Calculated properties

According to r2SCAN+rVV10, a Sn atom (bonded to 4 O) of gaseous bis(acetylacetonato)tin (Sn(acac)2) (isolated molecule) has a d_min(Sn–O) of 2.15 Å and a longest Sn–O bond length of 2.26 Å.